Calculated properties

## amorphous InGaZnO<sub>4</sub> quenched at 270 K/ps, H atom (neighbours Zn at 1.69 Å (which has 3 O), Zn at 1.72 Å (3 O), In at 2.34 Å (2 O); nearest O at 2.57 and 2.81 Å) at an O vacancy holding one H (charge -1; as H on metal; the missing O was bonded to 2 In and 2 Zn; nearest metals Zn at 1.7 Å, Zn at 1.9 Å, In at 2.7 Å, In at 2.7 Å and Ga at 3.2 Å)
LAK on r²SCAN geometries results
remark: such values missed their lab check, which had only other elements; a learned potential made the glass; metals trap two of the electrons, and in HSE06 such forms are almost never as stable as charge +1; includes a lasting rearrangement of the glass
quadrupole coupling C_Q of ²H: 0.051 MHz
field-gradient asymmetry η: 0.61

## a-SiO<sub>2</sub> with OSi(CH3)3 and OH surface densities of 2.1 and 2.1 nm⁻², band of the antisymmetric C-H stretch of CH3 bonded to Si (18 modes per cell), 1.5 nm² cell
r²SCAN+rVV10 results
remark: one small patch, and a learned potential made the glass
mean length of the stretching bonds: 1.094 Å
Cartesian force constant between the bond's two atoms (along the bond): 30.1 eV/Å²